Simulation summary

Compound & Symmetry & System & Method & Remark & Result \\
\hline
bare Ru(0001) & - & O atom (in Cl3OW; bonded to W, and to Ru of the surface) of reacted WOCl4 (split into Cl3OW (on Ru) and Cl (on Ru)), coverage 0.99 per nm² & r2SCAN ΔSCF on r2SCAN+rVV10 geometries & its lab check passed, but had no case like this; other products may be lower & O 1s BE (vs. E$_F$, one-point calibration to experiment) 530.26 eV \\
W4/Mo(110) & - & before reaction with the surface & DFT (PBEsol) & the same calculation in r2SCAN+rVV10 missed its lab check & energy of the heaped or upright form less the flat-lying form 2.30 eV \\
MgO & Fm-3m & P on Mg's site & HSE06 hybrid DFT & the host's gap may be too narrow & (3+/+) CTL above the VBM 3.39 eV; (3+/+) CTL below the CBM 3.15 eV \\
amorphous 1:3:6 indium-gallium-zinc oxide & - & O atom (bonded to 2 In, 1 Ga and 1 Zn; 3.18 Å from the defect) at interstitial H (charge -1; as a hydroxyl; nearest metals Ga at 2.3 Å, Zn at 2.4 Å, Zn at 2.7 Å, Zn at 2.8 Å and In at 3.0 Å) & r2SCAN meta-GGA & not checked against measurements; a learned potential made the glass; metals trap two of the electrons, and in HSE06 such forms are almost never as stable as charge +1; without the cell's charged background, about 0.2 eV higher per unit of positive charge; with the core hole its sign may differ & O 1s XPS binding energy shift (initial-state approximation) referenced to the mean of all O sites in the defect-free film 0.40 eV; O 1s binding energy shift without final-state effects, relative to the same atom in the absence of the defect 0.13 eV \\
dissociative ionization of gaseous Ir(SiH$_3$)(CO) to Ir(CO)⁺ + SiH$_3$ + 2e⁻ by electron impact & - & - & ωB97M-V//ωB97X-D3(BJ) & not checked against measurements; unsure, as CCSD(T) disagrees; includes a large, rough spin-orbit shift & thermochemical threshold at 0 K 11.12 eV \\
Al2Ti & Cmmm & Al-Ti divacancy, with the a axis shorter than b & r2SCAN + transition-state theory with r2SCAN vibrations & this method missed its lab check on diffusion in compounds; a lower path may exist; uses lower magnetic states in which it wasn't relaxed & log10(D$_{defect}$,b / cm² s⁻¹) at 300 °C -15.7 \\
CoH(PF$_3$)$_2$(ads) → CoH(PF$_3$)(ads) + PF$_3$(ads) on mixed-terminated (Co/Si) CoSi(100) & - & - & optB88-vdW//rev-vdW-DF2 & the same calculation in rev-vdW-DF2 missed its lab check & barrier height from the adsorbed reactant to the transition state 0.79 eV \\
reaction Al(CH3)2* + CuCl* → Al(CH3)2Cl* + Cu* on Cu(111) & - & - & harmonic transition-state theory on rev-vdW-DF2 & this method missed its lab check on barriers; the path may rise further; only an estimate, as no saddle converged & common logarithm of the rate constant of the back reaction in s⁻¹ per site, at 300 °C and unit coverages 12.4 \\
BN & F-43m & W on B's site & r2SCAN meta-GGA & - & tungsten Bader net charge at a total defect charge of +3 2.58 e; tungsten Bader net charge at a total defect charge of +2 2.30 e; tungsten Bader net charge at a total defect charge of +1 1.96 e; tungsten Bader net charge at a total defect charge of 0 1.61 e \\
a-SiO$_2$ slab with 4.1 surface OH per nm² & - & inhibitor layer of 1,3-dimethylimidazol-2-ylidene (bound by IMe + H* → C5H9N2*), lateral cell area: 1.45 nm² & optB88-vdW//r2SCAN+rVV10 & r2SCAN+rVV10 missed its lab check on layers' densities and losses; one more molecule would fit; one patch of a glass that a learned potential made; the slab has a lower form & saturated surface coverage, with filling stopped when sites run out or the energy gain per further molecule is more than 0.6 eV below that of the first 0.7 molecules per nm² \\
gaseous FeBr2 & - & name: iron dibromide & ωB97M-V//ωB97X-D3(BJ) & - & Fe-centred 3d character of the orbital holding the additional electron in the structurally relaxed anion 64 %; Fe-centred 4s character of the orbital holding the additional electron in the structurally relaxed anion 34 %; RMS orbital radius of the additional electron in the relaxed negative ion 1.4 angstrom \\
gaseous PtCl⁺ & - & triplet, cation of: platinum monochloride & B2GP-PLYP-D3(BJ)//ωB97X-D3(BJ) & the singlet is spin-contaminated, so the true gap is probably about twice this & electronic energy of the singlet state with respect to the triplet state 0.13 eV \\
amorphous In-Zn oxide (In:Zn = 1:5) & - & H atom (neighbours Zn at 1.71 Å (which has 3 O), Zn at 1.82 Å (4 O), Zn at 2.12 Å (4 O); nearest O at 2.51 and 2.62 Å) at interstitial H (charge 0; as H on metal; nearest metals Zn at 1.7 Å, Zn at 1.8 Å, Zn at 2.1 Å, Zn at 3.0 Å and Zn at 3.1 Å) & r2SCAN meta-GGA & a learned potential made the glass; the structure isn't a minimum in HSE06; this form is never the stable one in HSE06 & l = 0 component of the spin population in the atom's PAW augmentation sphere 0.115 electrons \\
CH$_3$NH$_2$ on MnP-type RhSi(011), Si-terminated, in the b < a < c axis setting & - & - & detailed balance with unit sticking on RPBE//rev-vdW-DF2 & the same calculation in rev-vdW-DF2 missed its lab check on binding energies & desorption rate constant at 200 °C, log10(k/s⁻¹) 8.9; desorption rate constant at 300 °C, log10(k/s⁻¹) 10.2; desorption rate constant at 400 °C, log10(k/s⁻¹) 11.1 \\
HfO$_4$Zr & Pc & oxygen-site fluorine neighboring oxygen-site nitrogen, polar orthorhombic phase, Hf and Zr in alternate (001) planes, charge 0, on the O site with 2 Zr at 2.04 to 2.16 Å and 1 Hf at 2.13 Å and the O site with 2 Hf at 2.12 to 2.24 Å and 2 Zr at 2.15 to 2.26 Å, atom: Hf with 5 O at 2.07 to 2.18 Å, 1 N at 2.17 Å and 1 F at 2.26 Å, 2.2 Å from the defect & r2SCAN ΔSCF & such values missed their lab check, which had only other elements; the frozen core may make Hf's shifts 10 to 20% too large & Hf 4f XPS chemical shift relative to the defect-free host -0.17 eV; initial-state Hf 4f binding-energy shift with respect to the pristine crystal -0.10 eV; final-state relaxation contribution to the Hf 4f BE shift from the perfect-lattice value -0.07 eV \\
freestanding (110)-oriented HfO$_2$ thin film 16 cation layers thick, cut from the ferroelectric orthorhombic Pca2_1 phase & - & bare slab, polar direction along c & r2SCAN+rVV10 & the same calculation in HSE06 missed its lab check; the k-mesh can miss a band edge & ionization energy from the bulk VBM averaged over both surfaces 6.24 eV \\
oxidation by aqueous peracetic acid (PAA) of the Ge–Ge bond in germanium modeled as a GeH$_2$(GeH$_3$)–GeH$_3$ cluster & - & one-step oxidation pathway at c$_{etchant}$ = 1 M, model with 3 additional explicit H₂O & LC-ωPBE-D3(BJ)/SMD//B3LYP-D4 & this method missed its lab check; B3LYP-D4 and ωB97M-V disagree, so the saddle may be misplaced; ωB97M-V's barriers for Ge and SiGe are far above those from measured etch rates & overall free-energy barrier ΔG‡ (25 °C, largest climb from the reactants or any earlier minimum) 183.4 kJ mol⁻¹; log10 of the Eyring rate constant per bond (s⁻¹) at 25 °C and 1 M etchant -19.3 \\
amorphous 5:1:6 indium-gallium-zinc oxide & - & O atom (bonded to 3 In and 1 Ga; to 2 In and 1 Ga without the defect; 3.30 Å from the defect) at interstitial H (charge -1; as a hydroxyl; nearest metals In at 2.6 Å, In at 2.7 Å, In at 2.7 Å, Zn at 2.8 Å and Ga at 2.9 Å) & r2SCAN meta-GGA & not checked against measurements; a learned potential made the glass; metals trap two of the electrons, and in HSE06 such forms are almost never as stable as charge +1; includes a lasting rearrangement of the glass; without the cell's charged background, about 0.2 eV higher per unit of positive charge; with the core hole its sign may differ & O 1s XPS binding energy shift (initial-state approximation) referenced to the mean of all O sites in the defect-free film 0.46 eV; O 1s binding energy shift without final-state effects, relative to the same atom in the absence of the defect 0.27 eV \\
indium zinc oxide (amorphous, 1 In per 1 Zn) & - & In atom (bonded to 5 O and 1 H; to 6 O without the defect; 2.36 Å from the defect) at an O vacancy holding two H (charge +2; as one H on metal and a hydroxyl; the missing O was bonded to 4 In; nearest metals In at 2.0 Å, In at 2.1 Å, In at 2.4 Å, In at 2.6 Å and In at 3.5 Å) & r2SCAN meta-GGA & such values missed their lab check, which had only other elements; a learned potential made the glass & ¹¹⁵In NQCC (C_Q) 235 MHz; EFG tensor asymmetry 0.85 \\
oxygen vacancy near the Al$_2$O$_3$/GaN(0001) interface & - & GaN(0001)/a-Al$_2$O$_3$, Ga face, interface 1, 2.7 Å into a-Al$_2$O$_3$, site coordinated by 3 Al & TASK & one site in one model; one charge is only metastable; includes a wider rearrangement of the stack; a nearby site is lower; a lower state of another sort isn't counted; not converged with the cell's size; a lower structure may be missing; the same calculation in HSE06 missed its lab check & E$_t$ − E$_v$ (+2/0), GaN 3.13 eV \\
N dangling bond (backed by three Ga) near the interface of SiO$_2$ on the polar faces of Al$_{0.25}$Ga$_{0.75}$N & - & 1.0 Å into the Al0.25Ga0.75N from interface 2, the N face, (000-1), of Al0.25Ga0.75N against SiO2, total charge 0, reaction: N• + H2 → N-H + H & r2SCAN + transition-state theory with a kT/h prefactor & one path at one site in one model; not checked against measurements & log10(k$_{forward}$ [s⁻¹]), ZPE included, at 125 °C 9.4; log10(k$_{forward}$ [s⁻¹]), ZPE included, at 400 °C 11.1; log10 of the backward rate constant in s⁻¹, including ZPE correction, at 125 °C 2.7; log10 of the backward rate constant in s⁻¹, including ZPE correction, at 400 °C 7.1 \\
gas-phase ion-pair dissociation e⁻ + TaFCl$_2$ → TaCl$_2$⁺ + F⁻ + e⁻ & - & - & ωB97M-V//ωB97X-D3(BJ) & not checked against measurements; a ground state's spin is unsure; spin-contaminated & thermochemical threshold at 0 K 10.94 eV \\
phosphosilicate glass (PSG) with P:Si = 1:8 (Si$_{32}$P$_4$O$_{74}$ model) & - & reaction P-O + NH3 → P-NH2 + H-O of one molecule with one P-O bond, pre-reaction complex at one 1.58 Å bond chosen for a low-energy transition state, attacked P bonded to 4 O, leaving O bonded to 2 P, P–O–P angle 132° & r2SCAN+rVV10 & the glass is a bond-switching model; other bonds change too & partial charge of the attacked phosphorus from Bader analysis 3.77 e; AIM charge on the departing oxygen atom -1.55 e; Bader charge of the nitrogen from the molecule -1.43 e; transferred-H Bader charge 0.49 e \\
gaseous Pt(CO)2 & - & name: dicarbonylplatinum & binary-encounter-Bethe (BEB) theory on Hartree-Fock orbitals with an ωB97M-V threshold & not checked against measurements; Hartree-Fock's electronic state may differ from DFT's & peak electron-impact TICS 11.3 Å²; electron energy at the ionization cross section maximum 85 eV \\
gas-phase dissociative electron attachment e⁻ + GeCl3(NEtMe) → GeCl3 + NEtMe⁻ & - & - & PBE0-D3(BJ)//ωB97X-D3(BJ) & not checked against measurements & thermochemical threshold at 0 K 2.40 eV \\
Ti(NH$_3$)Cl$_4$*-to-Ti(HCl)(NH$_2$)Cl$_3$* step over the N/Ti-terminated TiN(100) facet & - & - & RPBE//rev-vdW-DF2 & this method puts whole depositions too far uphill & reaction energy at infinite separation of the adsorbed species 1.32 eV \\
the reaction Si2H6* + I* → SiH3SiH2* + HI* on Si-terminated hexagonal MoSi2(10-11) & - & - & optB88-vdW//rev-vdW-DF2 & the same calculation in rev-vdW-DF2 missed its lab check; the surface itself rearranges & activation energy E$_a$ (reference: reactants adsorbed separately) 1.58 eV \\
P in place of one Ti atom 2.8 Å below the Si/Ti-terminated C54-TiSi2(131) surface & - & axes a < b < c, P relaxes off the site & RPBE on rescaled rev-vdW-DF2 geometries & the same calculation in rev-vdW-DF2 missed its lab check on pure metals; metastable, as a structure with a displaced host atom lies lower & substitutional incorporation energy (P source: gaseous PH$_3$ minus 3/2 H$_2$, Ti sink: crystalline Ti) 3.46 eV; ΔE$_{seg}$ (this site minus the equivalent site at 4.6 Å depth) -0.27 eV \\
gas-phase ion-pair formation e⁻ + Ru(acac)(CO)2 → Ru(CO)2⁺ + acac⁻ + e⁻ & - & acac: acetylacetonato & B2GP-PLYP-D3(BJ)//ωB97X-D3(BJ) & not checked against measurements & thermochemical threshold at 0 K 9.34 eV \\
atomic Ti adsorbate on the Si-terminated TiSi(210) slab (bulk lattice parameters b < c < a) & - & - & rev-vdW-DF2 & - & total net Bader charge summed over the adsorbate atoms 0.67 e; ΔΦ$_{ads}$ at an area of 0.97 nm² per adsorbate -0.70 eV; upper end of the adsorbate's harmonic vibrational spectrum 241 cm⁻¹ \\
shorted metal-ferroelectric-metal structure of Pca2_1 Hf$_{0.5}$Zr$_{0.5}$O$_2$(001) with Mo(110) as top and bottom electrodes & - & 8 cation planes thick, ordered alloy, bcc Mo strained to fit the film, single domain, polarization counted from cubic fluorite, with Si in place of all the outermost cations at its top interface, polarized toward the top interface, planes counted from the interface that the polarization points away from & r2SCAN+rVV10 & not checked against measurements; an interface reacted & layer-averaged cation Bader charge (cation layer 7) 2.67 e; layer-averaged cation Bader charge (cation layer 8) 2.07 e \\
gas-phase dissociation In(MeCp)Me⁻ (rearranged) → In(MeCp)⁻ + CH3 & - & - & ωB97M-V//ωB97X-D3(BJ) & not checked against measurements & dissociation energy at 0 K 2.27 eV \\